Relaxed structures from a DFT study of the reaction 2 Sb (top layer) → Sb2(g) + a dimer vacancy (desorption of a group V dimer) at the two atoms of one dimer (bare Sb and bare Sb) on clean Si(001)-2×1, with its top layer of Sb

They can include metastable forms and reference structures, such as a clean host or a free molecule. Learned potentials proposed many of the starting structures, and made any amorphous part.

A slab (H32Sb16Si96), relaxed in r2SCAN+rVV10 with the first 64 atoms held:
144
Lattice="15.3748 0 0 0 15.3748 0 0 0 22.5" pbc="T T F"
H 1.922 0.789 6
H 5.766 0.789 6
H 9.609 0.789 6
H 13.453 0.789 6
H 1.922 3.055 6
H 5.766 3.055 6
H 9.609 3.055 6
H 13.453 3.055 6
H 1.922 4.633 6
H 5.766 4.633 6
H 9.609 4.633 6
H 13.453 4.633 6
H 1.922 6.899 6
H 5.766 6.899 6
H 9.609 6.899 6
H 13.453 6.899 6
H 1.922 8.476 6
H 5.766 8.476 6
H 9.609 8.476 6
H 13.453 8.476 6
H 1.922 10.742 6
H 5.766 10.742 6
H 9.609 10.742 6
H 13.453 10.742 6
H 1.922 12.32 6
H 5.766 12.32 6
H 9.609 12.32 6
H 13.453 12.32 6
H 1.922 14.586 6
H 5.766 14.586 6
H 9.609 14.586 6
H 13.453 14.586 6
Si 1.922 1.922 6.968
Si 5.766 1.922 6.968
Si 9.609 1.922 6.968
Si 13.453 1.922 6.968
Si 1.922 5.766 6.968
Si 5.766 5.766 6.968
Si 9.609 5.766 6.968
Si 13.453 5.766 6.968
Si 1.922 9.609 6.968
Si 5.766 9.609 6.968
Si 9.609 9.609 6.968
Si 13.453 9.609 6.968
Si 1.922 13.453 6.968
Si 5.766 13.453 6.968
Si 9.609 13.453 6.968
Si 13.453 13.453 6.968
Si 0 1.922 8.327
Si 3.844 1.922 8.327
Si 7.687 1.922 8.327
Si 11.531 1.922 8.327
Si 0 5.766 8.327
Si 3.844 5.766 8.327
Si 7.687 5.766 8.327
Si 11.531 5.766 8.327
Si 0 9.609 8.327
Si 3.844 9.609 8.327
Si 7.687 9.609 8.327
Si 11.531 9.609 8.327
Si 0 13.453 8.327
Si 3.844 13.453 8.327
Si 7.687 13.453 8.327
Si 11.531 13.453 8.327
Si 3.872 0 9.683
Si 7.66 0 9.684
Si 11.56 0 9.683
Si 15.347 0 9.684
Si 3.872 3.844 9.684
Si 7.658 3.844 9.683
Si 11.559 3.844 9.684
Si 15.346 3.844 9.683
Si 3.873 7.687 9.683
Si 7.66 7.687 9.684
Si 11.56 7.687 9.683
Si 15.347 7.687 9.684
Si 3.872 11.531 9.684
Si 7.659 11.531 9.683
Si 11.559 11.531 9.684
Si 15.346 11.531 9.683
Si 1.923 0 10.969
Si 9.61 0 10.969
Si 1.921 3.843 10.969
Si 9.608 3.844 10.969
Si 1.923 7.687 10.969
Si 9.61 7.687 10.969
Si 1.921 11.531 10.969
Si 9.608 11.531 10.969
Si 5.766 0 11.114
Si 13.453 0 11.114
Si 5.765 3.844 11.114
Si 13.452 3.844 11.114
Si 5.766 7.687 11.114
Si 13.453 7.687 11.114
Si 5.765 11.531 11.114
Si 13.452 11.531 11.114
Si 1.922 1.922 12.289
Si 9.609 1.922 12.289
Si 1.922 5.765 12.289
Si 9.609 5.765 12.289
Si 1.922 9.609 12.289
Si 9.609 9.609 12.289
Si 1.922 13.452 12.289
Si 9.609 13.452 12.289
Si 5.766 1.922 12.512
Si 13.453 1.922 12.513
Si 5.766 5.766 12.513
Si 13.453 5.765 12.513
Si 5.766 9.609 12.513
Si 13.453 9.61 12.512
Si 5.766 13.453 12.512
Si 13.453 13.453 12.513
Si 0.11 1.923 13.743
Si 3.735 1.921 13.743
Si 7.797 1.923 13.743
Si 11.422 1.922 13.743
Si 0.109 5.765 13.743
Si 3.734 5.765 13.743
Si 7.797 5.765 13.743
Si 11.422 5.765 13.743
Si 0.109 9.61 13.743
Si 3.734 9.609 13.743
Si 7.797 9.61 13.743
Si 11.422 9.608 13.743
Si 0.109 13.452 13.743
Si 3.734 13.452 13.743
Si 7.797 13.452 13.742
Si 11.421 13.452 13.742
Sb 0.448 0 15.427
Sb 3.399 0 15.427
Sb 8.136 0 15.426
Sb 11.087 0 15.427
Sb 0.445 3.844 15.429
Sb 3.396 3.843 15.427
Sb 8.132 3.844 15.428
Sb 11.083 3.843 15.427
Sb 0.448 7.687 15.426
Sb 3.399 7.687 15.427
Sb 8.135 7.687 15.427
Sb 11.087 7.687 15.428
Sb 0.445 11.531 15.429
Sb 3.396 11.531 15.427
Sb 8.133 11.531 15.428
Sb 11.083 11.53 15.427

A slab (H32Sb16Si96), relaxed in r2SCAN+rVV10 with the first 64 atoms held:
144
Lattice="15.3748 0 0 0 15.3748 0 0 0 25" pbc="T T F"
H 1.922 0.789 6
H 5.766 0.789 6
H 9.609 0.789 6
H 13.453 0.789 6
H 1.922 3.055 6
H 5.766 3.055 6
H 9.609 3.055 6
H 13.453 3.055 6
H 1.922 4.633 6
H 5.766 4.633 6
H 9.609 4.633 6
H 13.453 4.633 6
H 1.922 6.899 6
H 5.766 6.899 6
H 9.609 6.899 6
H 13.453 6.899 6
H 1.922 8.476 6
H 5.766 8.476 6
H 9.609 8.476 6
H 13.453 8.476 6
H 1.922 10.742 6
H 5.766 10.742 6
H 9.609 10.742 6
H 13.453 10.742 6
H 1.922 12.32 6
H 5.766 12.32 6
H 9.609 12.32 6
H 13.453 12.32 6
H 1.922 14.586 6
H 5.766 14.586 6
H 9.609 14.586 6
H 13.453 14.586 6
Si 1.922 1.922 6.968
Si 5.766 1.922 6.968
Si 9.609 1.922 6.968
Si 13.453 1.922 6.968
Si 1.922 5.766 6.968
Si 5.766 5.766 6.968
Si 9.609 5.766 6.968
Si 13.453 5.766 6.968
Si 1.922 9.609 6.968
Si 5.766 9.609 6.968
Si 9.609 9.609 6.968
Si 13.453 9.609 6.968
Si 1.922 13.453 6.968
Si 5.766 13.453 6.968
Si 9.609 13.453 6.968
Si 13.453 13.453 6.968
Si 0 1.922 8.327
Si 3.844 1.922 8.327
Si 7.687 1.922 8.327
Si 11.531 1.922 8.327
Si 0 5.766 8.327
Si 3.844 5.766 8.327
Si 7.687 5.766 8.327
Si 11.531 5.766 8.327
Si 0 9.609 8.327
Si 3.844 9.609 8.327
Si 7.687 9.609 8.327
Si 11.531 9.609 8.327
Si 0 13.453 8.327
Si 3.844 13.453 8.327
Si 7.687 13.453 8.327
Si 11.531 13.453 8.327
Si 3.872 0 9.683
Si 7.658 0 9.684
Si 11.559 0.001 9.683
Si 15.346 0 9.684
Si 3.873 3.845 9.683
Si 7.659 3.843 9.684
Si 11.559 3.844 9.683
Si 15.347 3.844 9.684
Si 3.871 7.688 9.684
Si 7.658 7.687 9.684
Si 11.559 7.688 9.684
Si 15.347 7.688 9.684
Si 3.874 11.531 9.683
Si 7.659 11.53 9.684
Si 11.56 11.532 9.684
Si 15.348 11.531 9.684
Si 1.922 0 10.968
Si 9.609 0 10.969
Si 1.923 3.844 10.97
Si 9.61 3.843 10.969
Si 1.922 7.688 10.968
Si 9.609 7.687 10.969
Si 1.923 11.531 10.969
Si 9.609 11.531 10.97
Si 5.765 0 11.115
Si 13.453 0 11.114
Si 5.766 3.843 11.114
Si 13.453 3.843 11.114
Si 5.765 7.686 11.115
Si 13.453 7.687 11.114
Si 5.766 11.531 11.115
Si 13.454 11.532 11.114
Si 1.921 1.921 12.289
Si 9.61 1.922 12.29
Si 1.923 5.766 12.289
Si 9.611 5.766 12.289
Si 1.923 9.609 12.289
Si 9.609 9.608 12.288
Si 1.923 13.453 12.289
Si 9.61 13.454 12.29
Si 5.765 1.922 12.513
Si 13.454 1.921 12.512
Si 5.765 5.764 12.513
Si 13.453 5.765 12.511
Si 5.765 9.609 12.513
Si 13.454 9.61 12.511
Si 5.767 13.452 12.512
Si 13.453 13.454 12.512
Si 0.108 1.922 13.742
Si 3.734 1.92 13.743
Si 7.797 1.922 13.743
Si 11.422 1.923 13.742
Si 0.109 5.766 13.741
Si 3.734 5.765 13.743
Si 7.797 5.765 13.742
Si 11.423 5.765 13.742
Si 0.109 9.607 13.741
Si 3.735 9.607 13.743
Si 7.796 9.609 13.742
Si 11.422 9.609 13.741
Si 0.11 13.452 13.742
Si 3.735 13.451 13.742
Si 7.797 13.453 13.742
Si 11.422 13.454 13.742
Sb 0.447 -0.001 15.427
Sb 3.399 -0.001 15.426
Sb 8.134 -0.001 15.426
Sb 11.086 0.001 15.426
Sb 0.442 3.844 15.426
Sb 3.393 3.843 15.426
Sb 8.139 3.844 15.426
Sb 11.089 3.844 15.426
Sb 0.446 7.687 15.427
Sb 3.398 7.687 15.428
Sb 8.137 7.687 15.425
Sb 11.087 7.688 15.425
Sb 0.45 11.529 15.425
Sb 3.4 11.529 15.426
Sb 8.133 11.531 15.425
Sb 11.084 11.53 15.424

A slab (H32Sb14Si96), relaxed in r2SCAN+rVV10 with the first 64 atoms held:
142
Lattice="15.3748 0 0 0 15.3748 0 0 0 25" pbc="T T F"
H 1.922 0.789 6
H 5.766 0.789 6
H 9.609 0.789 6
H 13.453 0.789 6
H 1.922 3.055 6
H 5.766 3.055 6
H 9.609 3.055 6
H 13.453 3.055 6
H 1.922 4.633 6
H 5.766 4.633 6
H 9.609 4.633 6
H 13.453 4.633 6
H 1.922 6.899 6
H 5.766 6.899 6
H 9.609 6.899 6
H 13.453 6.899 6
H 1.922 8.476 6
H 5.766 8.476 6
H 9.609 8.476 6
H 13.453 8.476 6
H 1.922 10.742 6
H 5.766 10.742 6
H 9.609 10.742 6
H 13.453 10.742 6
H 1.922 12.32 6
H 5.766 12.32 6
H 9.609 12.32 6
H 13.453 12.32 6
H 1.922 14.586 6
H 5.766 14.586 6
H 9.609 14.586 6
H 13.453 14.586 6
Si 1.922 1.922 6.968
Si 5.766 1.922 6.968
Si 9.609 1.922 6.968
Si 13.453 1.922 6.968
Si 1.922 5.766 6.968
Si 5.766 5.766 6.968
Si 9.609 5.766 6.968
Si 13.453 5.766 6.968
Si 1.922 9.609 6.968
Si 5.766 9.609 6.968
Si 9.609 9.609 6.968
Si 13.453 9.609 6.968
Si 1.922 13.453 6.968
Si 5.766 13.453 6.968
Si 9.609 13.453 6.968
Si 13.453 13.453 6.968
Si 0 1.922 8.327
Si 3.844 1.922 8.327
Si 7.687 1.922 8.327
Si 11.531 1.922 8.327
Si 0 5.766 8.327
Si 3.844 5.766 8.327
Si 7.687 5.766 8.327
Si 11.531 5.766 8.327
Si 0 9.609 8.327
Si 3.844 9.609 8.327
Si 7.687 9.609 8.327
Si 11.531 9.609 8.327
Si 0 13.453 8.327
Si 3.844 13.453 8.327
Si 7.687 13.453 8.327
Si 11.531 13.453 8.327
Si 0.011 7.687 9.642
Si 3.832 7.687 9.642
Si 7.617 7.687 9.634
Si 11.6 7.687 9.634
Si 3.886 0 9.698
Si 7.678 0 9.711
Si 11.54 0 9.711
Si 15.332 0 9.698
Si 3.88 3.849 9.69
Si 15.338 3.849 9.69
Si 7.678 3.856 9.705
Si 11.541 3.856 9.705
Si 3.88 11.525 9.69
Si 7.678 11.519 9.705
Si 11.541 11.519 9.705
Si 15.338 11.525 9.69
Si 9.608 7.687 10.801
Si 1.922 0 10.968
Si 1.922 3.843 10.966
Si 9.609 3.901 11.049
Si 1.921 7.687 10.966
Si 5.701 7.687 11.028
Si 13.516 7.687 11.027
Si 1.922 11.532 10.966
Si 9.61 11.474 11.049
Si 5.788 0 11.149
Si 9.609 0 11.059
Si 13.43 0 11.148
Si 5.782 3.862 11.126
Si 13.437 3.862 11.127
Si 5.782 11.512 11.126
Si 13.437 11.512 11.127
Si 1.922 1.922 12.288
Si 1.921 5.766 12.283
Si 9.609 5.932 12.277
Si 9.609 9.442 12.277
Si 1.922 9.609 12.283
Si 1.922 13.452 12.288
Si 9.609 1.974 12.368
Si 9.609 13.401 12.368
Si 5.782 1.949 12.537
Si 13.437 1.949 12.538
Si 5.762 5.832 12.47
Si 13.456 5.833 12.47
Si 5.762 9.543 12.47
Si 13.456 9.542 12.471
Si 5.781 13.425 12.538
Si 13.437 13.426 12.537
Si 0.109 1.927 13.742
Si 3.734 1.928 13.742
Si 0.102 5.781 13.724
Si 3.741 5.78 13.724
Si 7.755 6.352 13.66
Si 11.463 6.353 13.66
Si 7.755 9.023 13.66
Si 11.463 9.022 13.66
Si 0.102 9.594 13.724
Si 3.742 9.595 13.724
Si 0.109 13.448 13.742
Si 3.734 13.447 13.742
Si 7.789 2.079 13.817
Si 11.429 2.079 13.817
Si 7.789 13.295 13.817
Si 11.429 13.297 13.817
Sb 0.447 0 15.423
Sb 3.398 0 15.422
Sb 0.445 3.859 15.412
Sb 3.397 3.859 15.413
Sb 8.146 4.284 15.373
Sb 11.071 4.285 15.372
Sb 0.455 7.687 15.419
Sb 3.39 7.687 15.419
Sb 8.145 11.09 15.373
Sb 11.07 11.091 15.372
Sb 0.445 11.516 15.412
Sb 3.397 11.516 15.413
Sb 8.144 -0.001 15.455
Sb 11.074 0 15.455
